Simulation summary

Calculations on Li3PS4 (space group I-42m) with HSE06@PBE yield a calculated smallest direct gap of 4.028 eV.
With PBE, we obtain for HfZrSe4 (space group P-4m2) a calculated smallest direct gap of 0.367 eV.
With HSEsol, we obtain for ordered Sn0.5Ge0.5O2 (space group Cmmm) a calculated smallest direct gap of 2.744 eV.
Calculations on cubic BaZrO3 (space group Pm-3m) (initialized in the P4mm phase) with HSE06@PBE yield a calculated smallest direct gap of 5.234 eV. Measurements on it find a smallest direct gap of 5.3 eV (cubic perovskite, Γ-Γ).